compound, system, functional, remark, result
SiO2 on Si(110) (model 2), "Si dangling bond (backed by three Si, a centre of the Pb family) near the interface, 1.2 Å into the Si from interface 1", TASK, one site in one model; the same calculation in HSE06 failed its lab check, effective correlation energy U_eff at charge state 0 0.97 eV
SiO2/Si0.75Ge0.25(110) strained to Si, "Si dangling bond (backed by three Si, a centre of the Pb family) near the interface, distance from interface 1 into the Si0.75Ge0.25: 1.0 Å", r²SCAN, one site in one model; the same calculation in HSE06 failed its lab check on Si and SiC, effective correlation energy U_eff at charge state 0 0.73 eV
self-trapped holes (a peroxide at charge +2) in amorphous In-Ga-Zn oxide (In:Ga:Zn = 2:1:1), "on atoms within a few Å of an O site at the top of the valence band, originally bonded to Zn at 1.90 Å, Ga at 1.97 Å, In at 2.05 Å", HISS, "a learned potential made the glass; not checked against measurements, and a related check on crystals missed; a single hole may be bound too weakly; one site in one model", U_eff -0.76 eV
O vacancy near the SiO2/4H-SiC(1-100) interface, "d = 5.5 Å from interface 2 into a-SiO2, local coordination 2 × Si", r²SCAN, one site in one model; the same calculation in HSE06 missed its lab check, effective correlation energy U_eff at charge state +1 -1.01 eV
nitrogen incorporated in place of oxygen in an amorphous Ga-Zn-O network (Ga-to-Zn ratio of 1 to 5), "O site with d(O–Ga) = 1.80 Å and d(O–Zn) = 1.89, 1.98 Å in the defect-free cell", DD-PBE0, "a learned potential made the glass; not checked against measurements, and a related check on crystals missed; a single hole may be bound too weakly; one site in one model", U_eff 1.36 eV
interstitially incorporated O2 molecule in amorphous indium-zinc oxide (In:Zn molar ratio of 1:2), "at a site beside a void where it rests at charge 0 as a triplet O2 molecule, with O bonded to Zn at 2.17 Å, Zn at 2.43 Å, and O bonded to no metal", HSE06 (relaxed in HSE06), "a learned potential made the glass; not checked against measurements, and a related check on crystals missed; one site in one model", U_eff 0.86 eV
interstitial O in amorphous In-Ga-Zn oxide (In:Ga:Zn = 1:1:4), "at a site where it rests at charge 0 as a peroxide ion, with O bonded to Zn at 1.94 Å, Zn at 1.94 Å, In at 2.54 Å, and O bonded to In at 2.12 Å, Zn at 2.21 Å", HISS, "a learned potential made the glass; not checked against measurements, and a related check on crystals missed; a single hole may be bound too weakly; one site in one model; a lower form of another sort isn't counted", U_eff -0.84 eV
nitrogen-on-oxygen substitutional defect in amorphous indium-gallium-zinc oxide (In:Ga:Zn molar ratio of 2:1:3), "O site, originally CN = 4 with r(Zn–O) = 1.98, 2.02 Å and r(In–O) = 2.07, 2.23 Å", HSE, "a learned potential made the glass; not checked against measurements, and a related check on crystals missed; a single hole may be bound too weakly; one site in one model", U_eff -0.04 eV
an interstitial O2 molecule in amorphous InGaZnO4 of low density (5.24 g/cm³), mean over sites beside voids, DD-PBE0, "a learned potential made the glass; not checked against measurements, and a related check on crystals missed", U_eff -0.06 eV
nitrogen-on-oxygen substitutional defect in amorphous indium-gallium-zinc oxide (In:Ga:Zn molar ratio of 1:2:1), "fourfold-coordinated O site, originally 1.88 Å from Ga, 2.03 and 2.12 Å from two Zn, 2.32 Å from In", HSE, "a learned potential made the glass; not checked against measurements, and a related check on crystals missed; a single hole may be bound too weakly; one site in one model", U_eff -0.48 eV
nitrogen-on-oxygen substitutional defect in amorphous indium-gallium-zinc oxide (In:Ga:Zn molar ratio of 1:4:1), O site originally coordinated by two Ga at 1.87 and 2.10 Å and one In at 2.18 Å, HISS, "a learned potential made the glass; not checked against measurements, and a related check on crystals missed; a single hole may be bound too weakly; one site in one model", U_eff 1.44 eV
O_i near the a-Al2O3/bixbyite In2O3(001) interface, "a-Al2O3 side, 1.9 Å from interface 2, nearest neighbors 2 Al and 1 In (q = +2), 4 Al (q = -2)", HSE, one site in one model; the defect moves or rebonds away from this site; its depth differs with its charge; a lower state of another sort isn't counted; this method missed its lab check, effective correlation energy U_eff at charge state +1 0.58 eV
self-localized holes in the peroxide configuration (q = +2) in an amorphous Ga-Zn-O network with 1 Ga to every 1 Zn, "on atoms within a few Å of an O site at the VBM, initial O–Zn bond lengths 1.90, 1.91 and 1.93 Å", HISS, "a learned potential made the glass; not checked against measurements, and a related check on crystals missed; a single hole may be bound too weakly; one site in one model", U_eff -0.62 eV
vacant O site near the boundary between non-crystalline HfO2 and non-crystalline InGa3Zn2O8, "2.6 Å from interface 2 in a-InGa3Zn2O8, coordinated by 1 Ga, 1 In and 1 Zn", HISS, one site in one model; not converged with the cell's size; a lower structure may be missing; the same calculation in HSE06 missed its lab check, effective correlation energy U_eff at charge state +1 -1.44 eV
"interstitial H near the Si0.75Ge0.25/Si(001) interface, with the Si0.75Ge0.25 pseudomorphic", "8.3 Å deep in Si0.75Ge0.25 from interface 1, bonded to 2 Si in the +1 charge state and to 1 Si in the -1 state", HSE, one site in one model; this method missed its lab check, effective correlation energy U_eff at charge state 0 -0.49 eV
an interstitial O2 molecule in amorphous Ga-Zn oxide (Ga:Zn = 1:2), "at a site beside a void where it rests at charge 0 as a triplet O2 molecule, with O bonded to no metal, and O bonded to no metal", DD-PBE0, "a learned potential made the glass; not checked against measurements, and a related check on crystals missed; one site in one model; includes a lasting rearrangement of the glass", U_eff 0.25 eV
Ga DB backed by three As atoms near the GaAs(110)/HfO2 interface, "0.9 Å below interface 1 on the GaAs side, top HfO2/GaAs(110) interface", TASK, one site in one model; the same calculation in HSE06 failed its lab check on Si and SiC, effective correlation energy U_eff at charge state 0 0.27 eV
an O vacancy near the interface of amorphous Al2O3 on amorphous InGaZnO4, "5.1 Å into the amorphous InGaZnO4 from interface 1, at a site bonded to 2 Ga + 2 Zn", HSE, one site in one model; includes a wider rearrangement of the stack; not converged with the cell's size; a lower structure may be missing; this method missed its lab check, effective correlation energy U_eff at charge state +1 -1.56 eV
interstitially incorporated O2 molecule in amorphous gallium-zinc oxide (Ga:Zn molar ratio of 2:1), "at a site next to a void, relaxing in charge state 0 to triplet O2 with one O–Zn bond of 2.44 Å and the other O not bonded to any metal", HSE, "a learned potential made the glass; not checked against measurements, and a related check on crystals missed; one site in one model", U_eff 0.22 eV
V_S near the a-HfO2/1L-WS2 interface, "1.5 Å inside the 1L-WS2 from interface 2, site with 3 bonds to W", r2SCAN+rVV10, one site in one model; the same calculation in HSE06 missed its lab check, effective correlation energy U_eff at charge state -1 0.58 eV; effective correlation energy U_eff at charge state -2 0.54 eV
near-interface N vacancy in Al2O3/GaN(0001), "interface 2: N-polar GaN(000-1) against Al2O3, site 6.2 Å into GaN with 4 Ga neighbours", TASK, one site in one model; the same calculation in HSE06 missed its lab check, effective correlation energy U_eff at charge state +2 -0.16 eV; effective correlation energy U_eff at charge state +1 2.82 eV; effective correlation energy U_eff at charge state 0 0.09 eV
interstitial O2 molecule in amorphous In-Ga-Zn oxide (In:Ga:Zn = 1:1:2), "void-adjacent site where it sits as triplet O2 in charge state 0, one O not bonded to any metal, the other bonded to Zn at 2.46 Å", r²SCAN, "a learned potential made the glass; not checked against measurements, and a related check on crystals missed; one site in one model", U_eff -0.07 eV
N vacancy in the near-interface region of a SiO2/Si3N4 heterostructure, "d = 3.6 Å from interface 2 into a-Si3N4, local coordination 3 × Si", HSE, one site in one model; this method missed its lab check, effective correlation energy U_eff at charge state -1 0.87 eV
interstitial O2 molecule in amorphous In-Ga-Zn oxide (In:Ga:Zn = 4:1:1), mean across sites adjacent to voids, HSE, "a learned potential made the glass; not checked against measurements, and a related check on crystals missed", U_eff 0.21 eV